[ωB97X-D3(BJ)] the reactant complex of the gas-phase protolysis InCl3 + H2O2 → In(OOH)Cl2 + HCl, singlet: In-Cl internuclear distance for the bond broken in going from reactants to products = 2.33 Å, In-Cl Mayer bond order (bond broken by the reaction) = 0.92, H-O internuclear distance for the bond broken in going from reactants to products = 0.98 Å, H-O Mayer bond order (bond broken by the reaction) = 0.92, In–O separation for the bond created by the reaction = 2.31 Å, indium-oxygen bond order from Mayer analysis for the bond that the reaction forms = 0.33
[ωB97X-D3(BJ)] initial complex of In(CH₃)Cl₂ with Al(CH₃)₃ on the gas-phase ligand-exchange pathway to In(CH₃)₂Cl + Al(CH₃)₂Cl, spin multiplicity 1: In-Cl internuclear distance for the bond broken in going from reactants to products = 2.32 Å, In-Cl Mayer bond order (bond broken by the reaction) = 0.99, Al-C internuclear distance for the bond broken in going from reactants to products = 2.20 Å, Al-C Mayer bond order (bond broken by the reaction) = 0.55, In–C separation for the bond created by the reaction = 2.28 Å, indium-carbon bond order from Mayer analysis for the bond that the reaction forms = 0.58